Computed values

Compound	Method	Shortest bond from adsorbate W to surface W [Å]	Shortest bond from adsorbate N to surface W [Å]	Shortest bond from adsorbate O to surface W [Å]	Longest C-C bond length within the adsorbate [Å]	W-N bond length within the adsorbate [Å]	C-N bond length within the adsorbate [Å]
adsorbed WO((CH3)3CN) on W(110)	rev-vdW-DF2	2.57	2.02	1.95	1.54	1.97	1.47